Relaxed structures from a DFT study of Mn substituting for Si at the coincidence interface of tetragonal MoSi2(110) with β-Si3N4(0001)

They can include metastable forms and reference structures, such as a clean host or a free molecule. Learned potentials proposed many of the starting structures, and made any amorphous part.

A slab (MnMo18N32Si59, net moment 3 μB), relaxed in r2SCAN with the first 23 atoms held:
110
Lattice="6.7653 3.9183 0 -6.7868 3.9183 0 0 0 36.77" pbc="T T F"
N -0.237 2.461 15.292
N -4.623 2.764 15.269
Si 3.913 4.116 15.349
N -2.154 6.42 15.278
Si 1.504 2.248 15.356
Si 1.093 5.274 15.412
N 2.167 3.876 15.477
N 2.047 1.276 16.677
Si -4.085 3.576 16.692
N 4.467 5.071 16.654
Si -1.153 2.476 16.771
N -2.33 3.887 16.775
N 0.05 5.395 16.824
Si -1.728 5.633 16.766
Si 1.743 1.267 18.424
Si 4.189 4.919 18.395
Si -0.14 4.968 18.615
Si -2.494 3.752 18.793
Mo 1.912 6.416 18.927
Mo -0.333 2.449 19.139
Si 2.005 3.74 19.099
Si 6.443 3.812 19.066
Mo -2.563 6.351 19.054
Mn 0.019 7.747 6.417
N 2.133 3.827 6.543
N -0.3 2.014 6.743
Si 1.385 2.172 6.691
Si 1.1 5.297 6.727
N -4.916 2.892 6.769
N -1.876 6.612 6.761
Si 3.769 3.855 7.02
N -2.353 3.866 7.95
Si -1.321 2.413 8.053
Si -4.122 3.679 8.064
Si -1.619 5.487 8.067
N 2.05 1.428 8.158
N 4.261 4.993 8.187
N 0.107 5.168 8.183
N -0.34 2.383 9.545
Si 1.436 2.239 9.578
N -4.636 2.845 9.56
N 2.16 3.857 9.578
Si 3.911 4.047 9.644
Si 1.122 5.298 9.596
N -2.094 6.365 9.562
N 1.928 1.382 11.018
Si -1.306 2.443 10.997
Si -4.122 3.686 10.993
N -2.355 3.872 10.982
N 4.432 4.914 11.04
N 0.134 5.309 11.039
Si -1.63 5.489 11.003
N -0.311 2.43 12.439
N -4.624 2.833 12.438
N -2.112 6.362 12.443
Si 1.453 2.249 12.461
N 2.172 3.87 12.494
Si 3.934 4.058 12.479
Si 1.121 5.301 12.488
N 1.955 1.382 13.89
Si -1.287 2.45 13.892
Si -4.112 3.679 13.871
N -2.348 3.876 13.929
N 4.438 4.932 13.889
N 0.124 5.308 13.932
Si -1.636 5.502 13.89
Si -3.726 3.095 21.126
Si 5.299 3.09 21.209
Si -3.716 5.696 21.212
Si 0.8 5.722 21.202
Mo 0.81 0.475 21.287
Si -1.465 1.788 21.255
Si 0.807 3.096 21.255
Mo -1.458 4.401 21.27
Mo 3.05 4.417 21.292
Si 1.937 1.136 23.501
Mo -0.325 2.441 23.522
Mo 4.192 2.447 23.516
Si -2.575 3.758 23.458
Si 1.943 3.759 23.473
Si 6.461 3.755 23.471
Si -0.341 5.052 23.481
Si 4.182 5.057 23.513
Mo 1.929 6.366 23.508
Si -3.716 3.1 25.746
Mo -1.458 4.411 25.749
Mo 0.817 0.481 25.752
Si -1.441 1.797 25.779
Si 3.073 1.796 25.766
Si 0.801 3.097 25.753
Si 5.323 3.094 25.755
Mo 3.055 4.401 25.76
Si 0.804 5.713 25.758
Mo -0.352 2.429 27.953
Si 1.926 3.748 28.049
Si -2.564 3.754 28.043
Si 6.462 3.768 28.044
Si 4.157 5.041 28.035
Mo -2.572 6.351 27.997
Mo 1.924 6.388 27.994
Si 1.923 1.171 28.056
Si -0.31 5.027 28.055
Mo 0.839 0.561 30.195
Si -1.49 1.771 30.214
Mo -1.38 4.392 30.197
Mo 3.011 4.378 30.184
Si -3.713 3.092 30.252
Si 5.316 3.103 30.253
Si -3.604 5.66 30.287
Si 0.81 5.837 30.282

A slab (MnMo18N32Si59, net moment 4.8 μB), relaxed in r2SCAN with the first 23 atoms held:
110
Lattice="6.7653 3.9183 0 -6.7868 3.9183 0 0 0 36.77" pbc="T T F"
N -0.237 2.461 15.292
N -4.623 2.764 15.269
Si 3.913 4.116 15.349
N -2.154 6.42 15.278
Si 1.504 2.248 15.356
Si 1.093 5.274 15.412
N 2.167 3.876 15.477
N 2.047 1.276 16.677
Si -4.085 3.576 16.692
N 4.467 5.071 16.654
Si -1.153 2.476 16.771
N -2.33 3.887 16.775
N 0.05 5.395 16.824
Si -1.728 5.633 16.766
Si 1.743 1.267 18.424
Si 4.189 4.919 18.395
Si -0.14 4.968 18.615
Si -2.494 3.752 18.793
Mo 1.912 6.416 18.927
Mo -0.333 2.449 19.139
Si 2.005 3.74 19.099
Si 6.443 3.812 19.066
Mo -2.563 6.351 19.054
Mn -1.126 4.452 5.852
N 2.176 3.822 6.475
Si 1.058 5.438 6.577
N -0.361 2.566 6.67
N -4.639 2.781 6.663
N -2.148 6.26 6.719
Si 1.268 2.451 6.92
Si 3.814 3.744 6.951
Si -4.173 3.639 7.997
N -2.372 3.869 8.006
N 1.889 1.395 8.109
Si -1.354 2.412 8.079
N 4.4 4.86 8.119
N 0.104 5.302 8.166
Si -1.634 5.5 8.189
N -4.622 2.85 9.542
N 2.144 3.854 9.53
Si 1.405 2.232 9.597
N -0.362 2.386 9.551
Si 3.905 4.042 9.623
Si 1.115 5.326 9.565
N -2.137 6.358 9.618
N 1.921 1.377 11.01
Si -1.323 2.441 11.011
Si -4.122 3.68 10.984
N -2.357 3.873 10.992
N 4.412 4.916 11.022
N 0.136 5.313 11.028
Si -1.627 5.484 11.041
N -0.316 2.423 12.436
N -4.623 2.832 12.43
Si 1.448 2.246 12.464
N 2.167 3.866 12.476
Si 3.928 4.058 12.475
Si 1.12 5.302 12.482
N -2.112 6.365 12.457
N 1.954 1.38 13.883
Si -1.289 2.449 13.899
Si -4.112 3.675 13.873
N -2.348 3.876 13.924
N 4.433 4.934 13.881
N 0.126 5.306 13.925
Si -1.635 5.502 13.903
Si -3.728 3.095 21.126
Si 3.069 1.777 21.213
Si 5.297 3.09 21.209
Si 0.798 5.722 21.203
Mo 0.808 0.475 21.288
Si -1.467 1.788 21.256
Si 0.805 3.096 21.256
Mo -1.46 4.4 21.271
Mo 3.048 4.417 21.292
Si 1.934 1.136 23.502
Mo -0.328 2.44 23.523
Mo 4.189 2.446 23.517
Si -2.578 3.757 23.459
Si 1.94 3.759 23.474
Si 6.458 3.754 23.471
Si -0.343 5.051 23.483
Si 4.179 5.056 23.514
Mo 1.926 6.365 23.509
Si -3.719 3.099 25.747
Mo -1.462 4.41 25.75
Mo 0.813 0.48 25.753
Si -1.445 1.796 25.78
Si 3.069 1.795 25.767
Si 0.797 3.096 25.755
Si 5.319 3.092 25.756
Mo 3.051 4.4 25.761
Si 0.801 5.711 25.759
Mo -0.356 2.427 27.954
Si -2.569 3.752 28.044
Si 6.458 3.766 28.045
Si 4.153 5.039 28.037
Mo -2.576 6.349 27.998
Mo 1.92 6.386 27.995
Si 1.919 1.17 28.057
Si 1.921 3.746 28.05
Si -0.315 5.025 28.056
Mo 0.834 0.558 30.196
Si -1.495 1.769 30.215
Mo -1.385 4.39 30.197
Mo 3.006 4.376 30.185
Si -3.718 3.09 30.253
Si 5.311 3.101 30.255
Si -3.61 5.659 30.288
Si 0.805 5.834 30.283

A slab (MnMo18N32Si59, net moment 3 μB), relaxed in r2SCAN with the first 23 atoms held:
110
Lattice="6.7653 3.9183 0 -6.7868 3.9183 0 0 0 36.77" pbc="T T F"
N -0.237 2.461 15.292
N -4.623 2.764 15.269
Si 3.913 4.116 15.349
N -2.154 6.42 15.278
Si 1.504 2.248 15.356
Si 1.093 5.274 15.412
N 2.167 3.876 15.477
N 2.047 1.276 16.677
Si -4.085 3.576 16.692
N 4.467 5.071 16.654
Si -1.153 2.476 16.771
N -2.33 3.887 16.775
N 0.05 5.395 16.824
Si -1.728 5.633 16.766
Si 1.743 1.267 18.424
Si 4.189 4.919 18.395
Si -0.14 4.968 18.615
Si -2.494 3.752 18.793
Mo 1.912 6.416 18.927
Mo -0.333 2.449 19.139
Si 2.005 3.74 19.099
Si 6.443 3.812 19.066
Mo -2.563 6.351 19.054
Mn -0.102 0.077 6.417
N 2.22 3.859 6.544
Si 1.464 2.231 6.722
Si 4.029 4.033 6.692
N -1.776 6.572 6.748
N -0.221 2.132 6.77
N -4.962 2.911 6.757
Si 1.376 5.26 7.026
N -2.348 3.868 7.951
Si -1.299 2.43 8.065
Si -4.119 3.696 8.064
Si -1.605 5.487 8.056
N 2.075 1.432 8.175
N 4.334 4.982 8.158
N 0.143 5.122 8.195
N -2.069 6.355 9.548
Si 1.452 2.247 9.586
N -0.319 2.4 9.56
N -4.637 2.845 9.559
N 2.181 3.865 9.578
Si 3.946 4.044 9.578
Si 1.138 5.285 9.654
N 1.939 1.384 11.024
Si -1.301 2.431 10.998
Si -4.113 3.687 10.997
N -2.35 3.866 10.982
N 4.441 4.901 11.016
Si -1.635 5.487 11
N 0.132 5.306 11.059
N -0.31 2.425 12.442
N -4.622 2.832 12.439
N -2.113 6.359 12.439
Si 1.455 2.249 12.465
N 2.172 3.87 12.494
Si 3.938 4.058 12.46
Si 1.125 5.299 12.503
N 1.957 1.382 13.892
Si -1.288 2.446 13.891
Si -4.109 3.679 13.873
N -2.347 3.876 13.929
N 4.437 4.929 13.882
N 0.122 5.309 13.937
Si -1.639 5.503 13.889
Si -3.727 3.095 21.126
Si 5.299 3.09 21.209
Si -3.717 5.695 21.212
Si 0.8 5.722 21.202
Mo 0.809 0.474 21.288
Si -1.466 1.788 21.255
Si 0.807 3.095 21.255
Mo -1.459 4.401 21.27
Mo 3.05 4.417 21.292
Si 1.936 1.136 23.501
Mo -0.326 2.441 23.522
Mo 4.191 2.446 23.516
Si -2.575 3.758 23.458
Si 1.943 3.759 23.473
Si 6.46 3.755 23.471
Si -0.341 5.052 23.481
Si 4.182 5.056 23.513
Mo 1.929 6.365 23.508
Si -3.716 3.1 25.746
Mo -1.459 4.411 25.749
Mo 0.816 0.481 25.752
Si -1.442 1.797 25.78
Si 3.072 1.796 25.766
Si 0.8 3.097 25.754
Si 5.322 3.093 25.755
Mo 3.054 4.4 25.76
Si 0.804 5.712 25.758
Mo -0.352 2.429 27.953
Si 1.925 3.748 28.05
Si -2.565 3.754 28.043
Si 6.462 3.768 28.044
Si 4.156 5.04 28.036
Mo -2.573 6.351 27.997
Mo 1.924 6.387 27.994
Si 1.923 1.171 28.056
Si -0.311 5.027 28.055
Mo 0.838 0.56 30.195
Si -1.491 1.771 30.214
Mo -1.38 4.391 30.197
Mo 3.01 4.378 30.184
Si -3.714 3.091 30.252
Si 5.315 3.103 30.253
Si -3.605 5.66 30.287
Si 0.809 5.836 30.282
